DFT results

Task: estimate the SevenNet-0 (machine-learned potential) result for AgIn₃Sb₂Te₂ (P4̄m2).
Answer: energy of formation -0.21 eV per atom

Task: estimate the PET-OMat-S (machine-learned potential) result for PdPt₂Sb₂ (R3̄m).
Answer: energy of formation -0.37 eV per atom